[WO2(C6H4O2)2]2- in aqueous media, octahedral, singlet, ligand bound by 4 phenolic O; ligand, in any protonation state: catecholate; B3LYP-D4/C-PCM with 12 explicit outer waters; average tungsten–phenolic O bond length 2.058 angstrom; mean bond length ⟨W–O_oxo⟩ 1.776 angstrom; no. of H-bonds donated to outer H₂O 0.00; number of H-bonds accepted from outer-shell waters 8